Simulation summary

Compound; Case; Method; Remark; Result
adsorbed MoO2F on Mo(111); -; RPBE//rev-vdW-DF2; the same calculation in rev-vdW-DF2 missed its lab check; "adsorption energy (negative if bound) -5.15 eV; formation energy (against Mo(s), HF(g), H2O(g) and H2(g)) -3.79 eV"
SiCl4 adsorbate on an unpassivated Si0.5Ge0.5(100) substrate, p(2×2) buckled-dimer reconstruction; undissociated, 0.82 molecules/nm²; r²SCAN+rVV10; "this method missed its lab check; one random arrangement of the alloy; at best metastable, as a reacted form is lower in r2SCAN+rVV10"; adsorption energy (negative if bound) -0.45 eV
atomic F adsorbed on hydroxylated monoclinic HfO2(-111), with 2.3 terminal OH, 2.3 bridging OH and 2.3 H2O per nm²; θ = 0.76 nm⁻²; RPBE-D3//r²SCAN+rVV10; not checked against measurements; "adsorption energy (negative if bound) -2.52 eV; adsorption energy (against half a free F2 molecule) -1.54 eV"
Ru(CH2CHCHCH2)(PhEt) adsorbed on Ru(0001) precovered with 7.5 NH per nm²; 1.59 nm² cell, PhEt: ethylbenzene; RPBE//rev-vdW-DF2; the same calculation in rev-vdW-DF2 missed its lab check on clean surfaces; "adsorption energy (negative if bound) 2.44 eV; change in adsorption energy from the clean surface (positive if weaker) 2.85 eV"